Simulation summary

Compound; Space group; System; Theory; Remark; Result
monoclinic ZrO2; P21/c; Mo on Zr's site, charge 0, spin 1, about C1 symmetry, nucleus: Zr with 7 O at 2.06 to 2.26 Å, 3.45 Å from the atom with the most spin; DD-PBE0 on HSE06 geometries; not checked against measurements; e²qQ/h (⁹¹Zr) -22.0 MHz
ordered Hf0.5Zr0.5O2; Pc; W substituting for Hf adjacent to Si substituting for Hf, polar orthorhombic phase, Hf and Zr in alternate (001) planes, charge 0, spin 1, about C1 symmetry, nucleus: Zr with 7 O at 2.06 to 2.26 Å, 3.35 Å from the atom with the most spin; HSE; not checked against measurements; "e²qQ/h (⁹¹Zr) -18.9 MHz; ηQ 0.82"